compound, system, functional, remark, result
CH2CO/Ir(100) adsorption system, -, RPBE//rev-vdW-DF2, the same calculation in rev-vdW-DF2 missed its lab check on binding energies, harmonic free energy of adsorption at 10 Pa (200 °C) 0.07 eV; harmonic free energy of adsorption at 10 Pa (300 °C) 0.36 eV; harmonic free energy of adsorption at 10 Pa (400 °C) 0.64 eV
Hhfac adsorbed on Al/Cu-terminated η2-CuAl(001) (axes b < c < a), Hhfac: hexafluoroacetylacetone (enol), RPBE//rev-vdW-DF2, the same calculation in rev-vdW-DF2 missed its lab check on binding energies, harmonic free energy of adsorption at 10 Pa (200 °C) 0.00 eV; harmonic free energy of adsorption at 10 Pa (300 °C) 0.31 eV; harmonic free energy of adsorption at 10 Pa (400 °C) 0.61 eV
Al(iPr-amd)(CH3)2 adsorbed on Al/Cu-terminated θ-CuAl2(101), "iPr-amd: N,N'-diisopropylacetamidinate", rev-vdW-DF2, this method missed its lab check on binding energies, harmonic free energy of adsorption at 10 Pa (200 °C) 0.62 eV; harmonic free energy of adsorption at 10 Pa (300 °C) 0.94 eV; harmonic free energy of adsorption at 10 Pa (400 °C) 1.27 eV
cyclo-CH2CH2CH2CHCH/RuAl(110) (Al/Ru termination), -, rev-vdW-DF2, this method missed its lab check on binding energies, harmonic free energy of adsorption at 10 Pa (200 °C) -0.12 eV; harmonic free energy of adsorption at 10 Pa (300 °C) 0.15 eV; harmonic free energy of adsorption at 10 Pa (400 °C) 0.42 eV
NiI2 adsorbed on Al-terminated NiAl(100), -, r²SCAN+rVV10//rev-vdW-DF2, the same calculation in rev-vdW-DF2 missed its lab check on binding energies, harmonic free energy of adsorption at 10 Pa (200 °C) -4.01 eV; harmonic free energy of adsorption at 10 Pa (300 °C) -3.73 eV; harmonic free energy of adsorption at 10 Pa (400 °C) -3.46 eV
SiCl2 adsorbed on tetragonal MoSi2(110) with mixed Mo/Si termination, -, optB88-vdW//rev-vdW-DF2, the same calculation in rev-vdW-DF2 missed its lab check on binding energies, harmonic free energy of adsorption at 10 Pa (400 °C) -0.62 eV
CH3CCH adspecies on the Al termination of Ni2Al3(10-11), -, RPBE//rev-vdW-DF2, the same calculation in rev-vdW-DF2 missed its lab check on binding energies, harmonic free energy of adsorption at 10 Pa (200 °C) -0.56 eV; harmonic free energy of adsorption at 10 Pa (300 °C) -0.28 eV; harmonic free energy of adsorption at 10 Pa (400 °C) -0.01 eV
CH2NH on aluminum-terminated D0₂₃-structured ZrAl3(110), -, RPBE//rev-vdW-DF2, the same calculation in rev-vdW-DF2 missed its lab check on binding energies, harmonic free energy of adsorption at 10 Pa (200 °C) 0.26 eV; harmonic free energy of adsorption at 10 Pa (300 °C) 0.53 eV; harmonic free energy of adsorption at 10 Pa (400 °C) 0.80 eV
Ni(CH2CHCH2)2 adsorbed on the (010) surface of NiSi with mixed Ni/Si termination (lattice parameters b < a < c), -, rev-vdW-DF2, "this method missed its lab check on binding energies; some starts fell apart, so it may be short-lived", harmonic free energy of adsorption at 10 Pa (200 °C) -1.96 eV; harmonic free energy of adsorption at 10 Pa (300 °C) -1.65 eV; harmonic free energy of adsorption at 10 Pa (400 °C) -1.35 eV